DFT results

Crystal	Space group	System	Functional	Remark	Highest optical phonon frequency at Γ [cm⁻¹]
TiNbSi2	Immm	-1.2% [010] uniaxial strain	PET-MAD-S 1.6 (machine-learned potential)	without LO-TO splitting	372
InGa2As2Sb	I-4m2	+3.6% [110]/[001] shear strain	r2SCAN	without LO-TO splitting	243
Ti2CN	P4/mmm	at a pressure of 8 GPa	PBEsol	without LO-TO splitting	633
TiWAl6	P4/mmm	-	PET-OMAD-S (machine-learned potential)	without LO-TO splitting	365
Mo6SbTe8	R-3	-	PET-OMAD-S (machine-learned potential)	without LO-TO splitting	270
SrN2 (strontium diazenide)	I4/mmm	cell parameters taken from CaN2	PBEsol	without LO-TO splitting	1656
ScInN2	P4/mmm	-0.75% [001] uniaxial strain	PBE	without LO-TO splitting	505
Zn2SSe	P3m1	+1.5% strain along the [11-20] axis, no transverse cell relaxation	PBE	without LO-TO splitting	280
TiS (titanium monosulfide)	P63/mmc	-1.5% [11-20] uniaxial strain	vdW-DF-C09	without LO-TO splitting	361
PbHfSi2O8	Imm2	-	SevenNet-0+D3(BJ) (machine-learned potential)	without LO-TO splitting	883
V2CN	P4/mmm	-2.4% biaxial strain in the (110) plane, other dimensions held	PET-OMat-S (machine-learned potential)	without LO-TO splitting	685
1T-titanium diselenide	-	(0001) biaxial strain, ε_∥ = +1.5%, ε_⊥ = 0	PBE+D3(BJ)	without LO-TO splitting	301
FeB2 (iron diboride)	Pnma	(010) in-plane biaxial strain of -2%	PBEsol	without LO-TO splitting	942
RuIrCo2	P4/mmm	-	PBEsol	without LO-TO splitting	230
TaB (tantalum monoboride)	Fm-3m	cell parameters taken from TaC	PBEsol	without LO-TO splitting	673
AlGa5Se6	-	isolated sheet, biaxially strained in plane by +1.5%	PBE	without LO-TO splitting	374